| Formula | Symmetry | System | Functional | Remark | Substitutional energy [eV] |
|---|---|---|---|---|---|
| Ni5Sn | R32, #155 | Co_Ni (next to 9 Ni and 3 Sn), 1 in 20 | PET-OMat-S (machine-learned potential) | - | 0.4 |
| Sn2GeSeTe2 | P3m1, #156 | P_Se (next to 6 Sn), 1 in 6 | PBEsol | - | 0.8 |
| stannite Cu2ZnSiTe4 | - | Hg_Zn, 1 in 4 | N12 | doubtful: it includes the strain energy of another functional's geometry | 0.5 |
| AgInSe2 | R-3m | Au substituting for In, 1 in 7 | r2SCAN+rVV10 | - | 1.8 |
| ScFeAl5 | P4/mmm, #123 | Ni_Fe, 1 in 4 | r2SCAN | - | -1.2 |
| B11 TiAg | P4/nmm, #129 | Sn_Ti, 1 in 16 | SOGGA | doubtful: it includes the strain energy of another functional's geometry | -0.4 |
| MgZn2S3 | P31m | P substituting for S (next to 4 Zn), 1 in 18 | PBEsol | - | 2.5 |
| Ti4Ru3Cu | Pmmm, #47 | Hf_Ti (next to 4 Cu and 4 Ru), 1 in 16 | PBEsol | - | 0.1 |
| ordered Ga0.5Al0.5P | C2, #5 | Pb_Al (site 2 of 3), 1 in 9 | WC | doubtful: it includes the strain energy of another functional's geometry | 2.6 |
| Na2LiTaS4 | P-42m, #111 | W_Ta, 1 in 4 | rSCAN | doubtful: it includes the strain energy of another functional's geometry | 2.6 |
| Ca6SnO8 | Fm-3m, #225 | Fe_Sn, 1 in 4 | PBEsol | - | 2.1 |
| Zr4CoAg | P4/mcc, #124 | Hf_Zr, 1 in 16 | PET-OMat-S (machine-learned potential) | - | 0.0 |
| TlGe3SbTe5 | Cm, #8 | Se_Te (site 3 of 5), 1 in 15 | r2SCAN+SOC | doubtful: it includes the strain energy of another functional's geometry | -0.1 |
| BeHg5Te6 | Cm, #8 | Au_Hg (site 1 of 3), 1 in 15 | PBEsol | - | 0.6 |
| Sc5Si3 | P6_3/mcm, #193 | Cd_Sc (15-fold site), 1 in 20 | PET-OMAD-S (machine-learned potential) | - | 1.3 |
| Al3GaSb3As | R3m | Sn substituting for Ga, 1 in 4 | PBEsol | - | 0.9 |
| Mg3RhPt2 | P-3m1, #164 | Ca_Mg (next to 4 Pt and 4 Rh), 1 in 24 | LDA | doubtful: it includes the strain energy of another functional's geometry | 0.8 |
| YSc4Pd5 | P4/mmm, #123 | Cu_Pd (site 2 of 3), 1 in 20 | PET-OMat-S (machine-learned potential) | - | 1.2 |
| Nb4C2SiGe | P-6m2 | N substituting for C, 1 in 8 | PBEsol | - | -0.9 |
| Ga4Al4Te3Se5 | P3m1, #156 | Sb_Te (site 1 of 3), 1 in 9 | optB88-vdW | doubtful: it includes the strain energy of another functional's geometry | 1.2 |
| Hf2ZrSe2Te4 | P3m1, #156 | As_Se (next to 3 Zr), 1 in 8 | HSE06+D3(BJ) | doubtful: it includes the strain energy of another functional's geometry | 1.7 |
| Ga8P3As3Sb2 | Amm2, #38 | Cd_Ga (next to 4 As), 1 in 16 | r2SCAN | - | 0.8 |
| ordered Ge0.75Si0.25 | P2_1/m, #11 | Ga_Ge (site 4 of 6), 1 in 24 | LDA | doubtful: it includes the strain energy of another functional's geometry | 0.3 |
| Ca2LaAl9 | R-3m, #166 | Hf_Ca, 1 in 8 | PBEsol | - | 0.5 |